Computed values

HSE06 gives Ga on Si's site next to a vacancy of C in 4H-SiC (space group P63mc) (4H polytype, charge 0, spin 1/2, on the hexagonal site of Si and the quasi-cubic site of C, about Cs symmetry, nucleus: Si with 3 C at 1.87 to 1.91 Å, 3.19 Å from the atom with the most spin, mean of 2 alike) (remark: the isotropic part lacks core polarization) a ²⁹Si isotropic hf coupling (Axx + Ayy + Azz)/3 of -90.4 MHz and a ²⁹Si anisotropic HFCC A_aniso (A∥ = A_iso + 2A_aniso) of -9.31 MHz. r²SCAN on HSE06 geometries predicts that the complex formed by sulfur on a lattice site and sulfur on a lattice site in c-Si (charge +1, spin 1/2, about D3d symmetry, nucleus: Si with 1 S at 2.30 Å and 3 Si at 2.33 to 2.36 Å, with the most spin, mean of 6 alike) (remark: probably depends on the cell's size; sensitive to the k-mesh; the isotropic part lacks core polarization) has a ²⁹Si isotropic hf coupling (Axx + Ayy + Azz)/3 of -19.6 MHz and a ²⁹Si anisotropic HFCC A_aniso (A∥ = A_iso + 2A_aniso) of -5.09 MHz.